Ag2CuPO4 in P1, neutral vacancy on the Ag sublattice (V(Ag)) (5-fold site), supercell size: 32 atoms | DFT-PBEsol | total spin magnetic moment of the cell 0.986 μ_B | highest spin moment of any atom 0.235 μ_B
BaRuO3 in P63mc, Fe substituting for Ru, 25% Fe | PBEsol+SOC | total spin magnetic moment of the cell 3.781 μ_B | highest spin moment of any atom 1.504 μ_B | maximum absolute local orbital moment 0.155 μ_B